Calculated properties

We ran HSE06 hybrid DFT on Va_Se⁰ (next to 1 Ga and 1 In) in InGaSe3 (Cc) (30-atom host supercell, chemical potentials taken from the elemental phases) and found that its E_form is 1.40 eV.
We ran GGA-PBEsol on Ta_Ti (5-fold site) in Ti5P3 (P6_3/mcm) (site fraction 1/20) and found that its substitutional energy is 0.73 eV.
When the (10-10) facet of V2W7 (P-3m1) (7.6 Å slab) is calculated with GGA-PBEsol, the work function is 4.33 eV.
When InGa3Te10 (Cm) is calculated with r2SCAN+D3(BJ), the volume per atom is 33.2 Å³ per atom.
When Y_Yb in rock-salt ytterbium arsenide (site fraction 1/16) is calculated with SOGGA, the electronic density of states near the Fermi level (within about 0.4 eV) is 0.120 states/eV per atom.
We ran PBEsol+DMFT on Al_Y⁰ in Y3CoAlS7 (P6_3) (periodic cell with 24 atoms) and found that its largest persistent d-electron local moment in the paramagnet is 1.505 μ_B and its maximum equal-time d-shell moment is 1.749 μ_B.
We ran r2SCAN meta-GGA on WIrRh (P2_1/m) and found that its length of lattice vector a is 4.774 Å, its unit-cell edge length b is 4.354 Å, its c is 4.793 Å, its ρ_calc is 18.34 g cm⁻³, its mean distance to the closest neighbouring atom is 2.680 Å and its conventional unit cell angle β is 119.5 °.
We ran HSE06 hybrid DFT on the (100) facet of Pd4Au4Ag (I4/mmm) (8.4 Å slab) and found that its electronic density of states near the Fermi level (within about 0.2 eV) is 0.448 states/eV per atom.